formula & symmetry & case & theory & remark & result \\
\hline
CoSi$_{2}$ & Fm$\bar{3}$m & silver dopant on a silicon site & r²SCAN & not checked against measurements & formation energy above that of the most favorable Ag site, at the Co-rich extreme where the formation energy of a native defect falls to zero 0.24 eV; formation energy above that of the most favorable Ag site, at the Si-rich extreme where the formation energy of a native defect falls to zero 1.65 eV; defect formation energy relative to the lowest-energy Ag site, with chemical potentials halfway between their extremes 0.95 eV \\
NiAl & Pm$\bar{3}$m & silver dopant on an aluminum site & PBEsol & not checked against measurements & formation energy above that of the most favorable Ag site, at the Ni-rich extreme where the formation energy of a native defect falls to zero 0.00 eV; formation energy above that of the most favorable Ag site, at the Al-rich extreme where the formation energy of a native defect falls to zero 0.93 eV; defect formation energy relative to the lowest-energy Ag site, with chemical potentials halfway between their extremes 0.00 eV \\